First-principles data

Formula; Symmetry; System; Method; Remark; Result
amorphous InGaZnO_x (In/Ga/Zn molar ratio 2/3/1); -; "O atom (bonded to 2 Ga and 1 Zn; to 1 In, 1 Ga and 1 Zn without the defect; 3.40 Å from the defect) at an O vacancy with one H 3.9 Å away (charge -1; as H on metal; the missing O was bonded to 1 In, 2 Ga and 1 Zn; the metals nearest to the vacant site are Zn at 1.5 Å, Ga at 1.8 Å, Ga at 2.1 Å, Zn at 2.6 Å and In at 3.6 Å)"; DFT-r2SCAN; "not checked against measurements; a learned potential made the glass; metals trap two of the electrons, and in HSE06 such forms are almost never as stable as charge +1; without the cell's charged background, about 0.2 eV higher per unit of positive charge; with the core hole its sign may differ"; "initial-state ΔBE(O 1s) vs. the O mean in the defect-free film -0.56 eV; O 1s binding energy shift without final-state effects, relative to the same atom in the absence of the defect -0.09 eV"
gaseous Et2S2; -; name: diethyl disulfide; binary-encounter-Bethe (BEB) theory on G0W0 levels//ωB97X-D3(BJ); not checked against measurements; electron impact energy at maximum σ_ion 67 eV
solid Pd(C8H8F6NO2)2 (C8H8F6NO2 has SMILES COCCN=C(C=C([O-])C(F)(F)F)C(F)(F)F); -; molecular crystal, space group P-1, 2 formula units per primitive cell, an ordered model of a disordered crystal; PBE0-D4//rev-vdW-DF2; "the same calculation in rev-vdW-DF2 missed its lab check on differences between like compounds; melting and decomposition are ignored; this method overstates metal-organics' vapor pressures, on average over tenfold"; "log₁₀(P_sat/Pa) at 25 °C -0.7; log₁₀(P_sat/Pa) at 100 °C 3.2; log₁₀(P_sat/Pa) at 150 °C 5.1; log₁₀(P_sat/Pa) at 200 °C 6.5; T_sub(P_vap = 1 Torr) 348 K"
Langmuir–Hinshelwood step Al(CH3)2* + WCl6* → Al(CH3)2Cl* + WCl5* on W(110); -; -; rev-vdW-DF2; this method puts whole depositions too far uphill; reaction energy for separately adsorbed reactants and products -3.63 eV
amorphous InGaZnO_x (In/Ga/Zn molar ratio 1/2/1); -; "Zn atom (bonded to 4 O; 3.81 Å from the defect) at an O vacancy (charge 0; the missing O was bonded to 1 In and 2 Ga; nearest metals Ga at 1.5 Å, Ga at 1.8 Å, In at 2.9 Å, In at 2.9 Å and Zn at 3.2 Å)"; DFT-r2SCAN; "not checked against measurements; a learned potential made the glass; with the core hole its sign may differ"; "initial-state ΔBE(Zn 1s) vs. the Zn mean in the defect-free film 0.10 eV; Zn 1s binding energy shift without final-state effects, relative to the same atom in the absence of the defect -0.03 eV"
ordered In0.25Al0.75As; P-43m, No. 215; Mo at an interstitial site (Mo_{i}), an ordered alloy; DD-RSH-CAM; -; "r_min(Mo–Al), charge state q = +3 2.73 Å; r_min(Mo–Al), charge state q = +2 2.60 Å; r_min(Mo–Al), charge state q = +1 2.57 Å; r_min(Mo–Al), charge state q = 0 2.55 Å"
wurtzite AlN; P63mc; Y on Al's site next to a vacancy of N, in its lowest form at each charge; DD-r2SCAN; "the spin is unsure; not checked against measurements"; "relaxation volume for q = -1, E_F at the VBM 11.6 Å3; relaxation volume (charge state -1, electron reservoir at the CBM) 4.5 Å3; dΔE_f/dε for (001) in-plane biaxial strain (positive in tension), q = -1, ε_F = 0 at the VBM -379 meV/%; dE_f/dε for uniaxial stress ∥ [100] (ε > 0 in tension, q = -1, E_F = E_VBM, min. over orientations) -162 meV/%; max. dE_f/dε over orientations (uniaxial stress ∥ [100], tensile ε > 0, q = -1, E_F = E_VBM) -121 meV/%"
germanium on the hafnium site near the interface of a-HfO2 on a-SiO2; -; 0.1 Å into the amorphous HfO2 from interface 2, at a site bonded to 7 O, Fermi level at the VBM of amorphous HfO2, against Ge and hcp Hf; DFT-HSE06; "one site in one model; includes a wider rearrangement of the stack; a hybrid's energy for a metal is a doubtful reference; not checked against measurements"; formation energy of the defect with charge q = +2 4.59 eV
short-circuited Ru(0001)/HfO2(111)/Ru(0001) capacitor with a polar Pca2_1 film; -; 6 cation planes thick, hcp Ru strained to fit the film, abrupt single-domain model, polarization counted from cubic fluorite, with 1/2 O added for each outermost cation at its top interface, polarized toward the top interface; r2SCAN+rVV10; not checked against measurements; internal electric field along the film normal (positive along the polarization) 3.9 MV/cm
amorphous InGaZnO_x (In/Ga/Zn molar ratio 3/2/1); -; mean spectrum of 8 random O atoms, defect-free, quenched sample 6, 1 eV broadening, energy scale calibrated to ZnO's measured peak; r2SCAN with a full core hole; "not checked against measurements; a learned potential made the glass"; maximum cross section σ_max of the sole O K-edge absorption peak 0.87 Mb
vtms adsorbed on Al/Cu-terminated θ-CuAl2(101); -; vtms: vinyltrimethylsilane, SiC5H12; rev-vdW-DF2; -; "ZPE change on adsorption -0.02 eV; adsorbate net charge from Bader charge analysis -1.28 e; work function change upon adsorption at one adsorbate per 1.41 nm² -0.25 eV; highest harmonic vibrational frequency of the adsorbate 3017 cm^-1"
gas-phase ligand-exchange reaction MoO(CH3)2Cl2 + Al(CH3)3 → MoO(CH3)3Cl + Al(CH3)2Cl; -; -; PW6B95-D3(BJ)//ωB97X-D3(BJ); not checked against measurements; Δ_rH(298 K) -53.6 kJ mol⁻¹
c-boron nitride; -; C–S complex (CN–SN), in its lowest form at each charge; DFT-HSE06; not checked against measurements; "(+/0) defect level above the top of the valence band 0.56 eV; pressure coefficient of the energy separation from the VBM up to the (+1/0) level 0 meV/GPa; pressure coefficient of E_C − ε(+1/0) 4 meV/GPa"
H2O2 + AlCl2(PH2)(H2O) → H2O + AlCl2(OPH2)(H2O) (in water); -; undissociated molecules at 1 mol/L in pure water, no explicit solvent; r2SCAN-D4/SMD//B3LYP-D4; checked against only a few measurements; Δ_rG(25 °C) -397.9 kJ mol⁻¹
an isolated pair of neutral Hf and Hg atoms; -; lowest electronic state found; scalar-relativistic r2SCAN; -; "energy of the second-lowest electron configuration found relative to the lowest at r = 1 Å 0.04 eV; energy of the second-lowest electron configuration found relative to the lowest at r = 1.1 Å 0.33 eV; energy of the second-lowest electron configuration found relative to the lowest at r = 1.2 Å 0.56 eV; energy of the second-lowest electron configuration found relative to the lowest at r = 1.3 Å 0.64 eV; energy of the second-lowest electron configuration found relative to the lowest at r = 1.4 Å 0.68 eV; energy of the second-lowest electron configuration found relative to the lowest at r = 1.5 Å 0.64 eV"
diamond cubic Si; Fd-3m; Ge on Si's site next to In on Si's site, net spin 1 μB at charge 0 and 0 μB at charge -1; DD-r2SCAN; "from an extrapolated curve; such values missed their lab check"; "structural relaxation energy of the q = 0 state from the atomic positions of the q = -1 state 0.04 eV; S_HR in charge state 0, from the geometry of charge state -1 1.8"
a Si vacancy near the interface of SiO2 on the polar faces of 4H-SiC (model 4); -; 6.4 Å into the 4H-SiC from interface 2, the C face, (000-1), of 4H-SiC against SiO2, at a site bonded to 4 C; TASK; "one site in one model; the same calculation in HSE06 missed its lab check"; "E(-1/-2) − E_V in terms of the 4H-SiC valence band edge 2.03 eV; E(-2/-3) − E_V in terms of the 4H-SiC valence band edge 2.43 eV; E(-3/-4) − E_V in terms of the 4H-SiC valence band edge 2.94 eV"
Langmuir–Hinshelwood step Al(CH3)3Cl* + Rh(CO)2* → Al(CH3)2Cl* + Rh(CH3)(CO)2* on Rh(100); -; -; harmonic transition-state theory on RPBE//rev-vdW-DF2; "the path may rise further; only an estimate, as no saddle converged; further bonds break past the saddle"; log10 k_b (s⁻¹ per site, unit coverages) at 300 °C 1.8
SiH3CH3* dissociation to SiH2CH3* and H* on the Co/Si-terminated CoSi(100) surface at a preadsorbed CH2CHCH2 coverage of 3.4 nm⁻²; -; 1.17 nm² cell; optB88-vdW//rev-vdW-DF2; "the same calculation in rev-vdW-DF2 missed its lab check on clean surfaces' barriers; the barrier may be too high, as the path starts above the reactants' lowest state; the layer rearranges into a higher form than its reference, and a lower one may exist"; "transition-state energy relative to the gas-phase reactant -0.24 eV; change in transition-state energy from the clean surface, with both energies relative to the gas 0.64 eV"
β-Si3N4(0001) with NH2 and NH coverages of 6.0 and 6.0 nm⁻²; -; "loss peak (mostly the N-H stretch of hydrogen-bonded NH2 bonded to Hf and Si; the higher in wavenumber of 2 such) in the infrared difference spectrum (after less before, reacting groups only, field normal to the surface, 20 cm-1 line width) of the step N-H* + N-Hf(NH2)3* → (N)2Hf(NH2)2* + NH3 (earlier: HfCl4 binds at N-H and loses Cl as HCl, then NH3 replaces the grafted group's Cl with NH2, releasing HCl (three times)), 1.5 nm² cell"; r2SCAN+rVV10; "such values missed their lab check in r2SCAN+rVV10; the product may have lower forms"; ω_harm 3372 cm^-1
unsaturated bond on a Ge atom bonded to three other Ge atoms, close to the interface of GeO2 on Ge(110); -; 0.7 Å into the Ge from interface 2; DFT-HSE06; "one site in one model; this method failed its lab check on Si and SiC"; Hubbard U of the defect level, U_eff, with q = 0 as the middle charge state 0.38 eV
monoclinic hafnium(IV) oxide; -; Fe at an interstitial site (Fe_{i}), net spin 3 μB at charge +3 and 4 μB at charge +2; DFT-HSE06; "a lower electronic state was found; such values missed their lab check"; "structural relaxation energy of the q = +3 state from the atomic positions of the q = +2 state 1.31 eV; S_HR in charge state +3, from the geometry of charge state +2 25; effective mode energy in charge state +3, one-dimensional +3/+2 configuration coordinate 48 meV; structural relaxation energy of the q = +2 state from the atomic positions of the q = +3 state 1.41 eV; S_HR in charge state +2, from the geometry of charge state +3 29; effective mode energy in charge state +2, one-dimensional +3/+2 configuration coordinate 44 meV"
Fd-3m Ge_(1−x)Ti_x with x = 0.781% (3.4×10²⁰ substitutional Ti atoms per cm³); -; periodic array of neutral dopants, at the undoped r2SCAN lattice, no spin-orbit coupling, conduction band edge taken at L; LAK on r2SCAN geometries; not checked against measurements; "theoretical ⟨E⟩ − E_v of the impurity band in the bandgap 0.75 eV; theoretical bottom of the impurity band in the band gap, measured from the valence band maximum 0.68 eV; theoretical high-energy edge of the impurity band in the forbidden gap, measured from the top of the valence band 0.78 eV; filling fraction of the dopant-induced band in the gap 0.0 %; dopant (Ti) contribution to the in-gap defect band 75 %; contribution of the atoms neighboring Ti to the in-gap impurity band 4 %"
Nb cluster with 5 atoms on Ag(111); -; lowest form found, unreacted with the surface; DFT-PBEsol; the same calculation in r2SCAN+rVV10 missed its lab check; "E_b = [n E_adatom/slab − E_cluster/slab − (n − 1) E_slab]/n 2.63 eV; E_(N−1) + E_1 − E_N (adsorbed clusters and isolated adatom) 2.87 eV; energy per atom above the bulk-metal reference 1.98 eV; dissociation energy into adsorbed 3-atom and 2-atom clusters 2.66 eV"
amorphous Ga-Zn oxide (Ga:Zn = 5:1); -; "Ga atom (bonded to 4 O; 3.51 Å from the defect) at an O vacancy (charge +2; the missing O was bonded to 2 Ga and 2 Zn; nearest metals Ga at 2.2 Å, Ga at 2.4 Å, Zn at 2.5 Å, Zn at 2.8 Å and Ga at 3.4 Å)"; HSE06 on r2SCAN geometries; "such values missed their lab check; a learned potential made the glass"; gallium-71 quadrupolar coupling C_Q 27.0 MHz
amorphous In-Ga-Zn oxide (In:Ga:Zn = 1:4:1); -; "Ga atom (bonded to 4 O; to 5 O without the defect; 3.10 Å from the defect) at interstitial H (charge -1; as a hydroxyl; nearest metals Ga at 2.4 Å, Ga at 2.7 Å, In at 2.8 Å, In at 3.0 Å and Ga at 3.1 Å)"; DFT-r2SCAN; "not checked against measurements; a learned potential made the glass; metals trap two of the electrons, and in HSE06 such forms are almost never as stable as charge +1; without the cell's charged background, about 0.2 eV higher per unit of positive charge; with the core hole its sign may differ"; "initial-state ΔBE(Ga 1s) vs. the Ga mean in the defect-free film -0.30 eV; Ga 1s binding energy shift without final-state effects, relative to the same atom in the absence of the defect 0.04 eV"
reaction Ni(Me-amd)* → Ni* + Me-amd* on Si-terminated NiSi2(111) precovered with 5.2 Cl per nm²; -; 1.15 nm² cell, Me-amd: N,N'-dimethylacetamidinate; rev-vdW-DF2; this method puts whole depositions too far uphill; reaction energy for separately adsorbed reactants and products -0.09 eV
magnesium monoxide; -; F–Ga complex (FO–GaMg), charge +1, spin 1/2, about C4v symmetry, nucleus: Mg with 6 O at 2.07 to 2.11 Å, 4.24 Å from the atom with the most spin, mean of 4 alike; PBEsol on HSE06 geometries; "this charge is never the stable one; the isotropic part lacks core polarization"; "A_iso(²⁵Mg) -6.25 MHz; b(²⁵Mg) = (A∥ − a)/2 -0.30 MHz"
zinc-blende boron monoarsenide; -; Fe incorporated on the B sublattice (FeB), in its lowest form at each charge; DFT-HSE06; "the spin is unsure; not checked against measurements"; "V_rel (q = 0) 15.7 Å3; slope of the defect formation energy versus biaxial strain in the (001) plane (tensile positive) for charge state 0 -217 meV/%; slope of defect formation energy vs. axial tensile strain, uniaxial stress in the [110] direction, q = 0 -107 meV/%"
atomic Si on the Pd(111) surface; -; 1.7 Si atoms/nm², most stable site; r2SCAN+rVV10 on rescaled rev-vdW-DF2 geometries; the same calculation in rev-vdW-DF2 missed its lab check on pure metals; energy of Si(s) → adsorbed Si, negative if exothermic -1.36 eV
missing O atom near the interface of a SiO2 film on Ge(001); -; 0.7 Å into the amorphous SiO2 from interface 2, at a site bonded to 1 Ge + 1 Si; TASK; "one site in one model; one charge is only metastable; the same calculation in HSE06 missed its lab check"; "energy of the +2/+1 charge transition level above the valence-band maximum of germanium -0.59 eV; energy of the +2/0 charge transition level above the valence-band maximum of germanium -1.21 eV; energy of the +1/0 charge transition level above the valence-band maximum of germanium -1.83 eV"
an N vacancy with added H near the interface of h-BN on monolayer WSe2; -; 1.9 Å into the h-BN from interface 1; HSE06+D3(BJ); "one site in one model; its depth differs with its charge"; "net spin polarization N↑ − N↓ in charge state 0 0.00 Bohr magnetons; nearest-neighbor distance of the H atom, to B, charge state 0 1.189 Å; atomic charge of H in the intrinsic atomic orbital basis, charge state 0 -0.01 e"